First-principles data

* In5NP2As2 (R3m): PET-MAD-S 1.6 (machine-learned potential) arithmetic mean of the Voigt and Reuss shear moduli 29.17 GPa, Young's modulus (Voigt–Reuss–Hill average) 76.48 GPa, stiffness matrix element C11 108.0 GPa, stiffness matrix element C12 48.23 GPa, stiffness matrix element C13 39.73 GPa, stiffness matrix element C33 136.7 GPa
* TiWO4 (Cmmm), (010)-plane biaxial strain: -2%: DFT (PBE) density of states at the Fermi level 0.595 states/eV per atom, ⟨σ∥⟩ (tension positive) -13.56 GPa
* Nb2LiNaO6 (R3), (11-20)-plane biaxial strain: -1.6%: DFT (PBE) c-axis length 13.79 Å, volumetric mass density 4.473 g/cc, mean nearest-neighbour (NN) spacing 1.954 Å, min. Na–1NN distance 2.302 Å, longest Na bond length in the first coordination shell 2.575 Å, out-of-plane strain normal to (11-20) 1.240 %
* SnGe (P6_3mc), under an applied pressure of 6 GPa: PW91 (remark: doubtful: it includes the strain energy of another functional's geometry) relative enthalpy ΔH vs. the Pmma polymorph -18.33 meV/atom
* Co4GeSi (Pmc21): SevenNet-l3i5 (machine-learned potential) enthalpy of formation -0.3 eV/atom
* MoLa2SbSe2 (P-4m2), under an applied pressure of 3 GPa: DFT (PBE) DOS near EF (about ±0.2 eV) 0.770 states/eV per atom
* Al8P2As3Sb3 (P3m1), +2.4% uniaxial strain along [0001], other dimensions held: HSE06@PBE computed min. direct gap 0.891 eV
* Ge2Sb2Se5 (Cm), (010)-plane biaxial strain: -0.8%: optB88-vdW strain energy per atom 0.852 meV/atom, ⟨σ∥⟩ (tension positive) -0.637 GPa
* zirconium silicon selenide (P4/nmm): DFT (r2SCAN) (remark: doubtful) arithmetic mean of the Voigt and Reuss shear moduli 72.76 GPa, Young's modulus (Voigt–Reuss–Hill average) 177.6 GPa, stiffness matrix element C11 239.2 GPa, stiffness matrix element C12 64.01 GPa, stiffness matrix element C13 76.25 GPa, stiffness matrix element C33 107.2 GPa
* PbSiC2 (R3m), on the lattice of SnSiC2: SevenNet-l3i5 (machine-learned potential) stiffness matrix element C44 61.60 GPa
* CrV2Rb2O7 (P-42_1m): DFT (r2SCAN) maximum site-projected spin moment 3.550 μ_B
* thiospinel Ni2CoS4 (Fd-3m), (100)-plane biaxial strain: +1%: DFT (PBE) volumetric mass density 4.825 g/cc, mean nearest-neighbour (NN) spacing 2.189 Å, min. Co–1NN distance 2.144 Å, longest Co bond length in the first coordination shell 2.150 Å, out-of-plane strain normal to (100) -0.947 %
* Pt2FeCuF12 (P-1), -0.75% uniaxial strain parallel to [100]: AM05 maximum site-projected spin moment 3.903 μ_B
* Nb2Ti3N5 (R-3m): MACE-MPA-0 (machine-learned potential) stiffness matrix element C44 196.9 GPa, Voigt-Reuss-Hill Poisson ratio ν_VRH 0.283, polycrystalline longitudinal sound velocity 8.376 km/s, polycrystalline transverse sound velocity 4.609 km/s, Debye temperature (elastic) 708.5 K
* AlTaCSi (R3m): PET-OMat-S (machine-learned potential) (remark: without LO-TO splitting) highest Γ-point phonon frequency 639 cm⁻¹
* SnMg2SiO6 (R3): DFT (PBEsol) computed min. direct gap 3.606 eV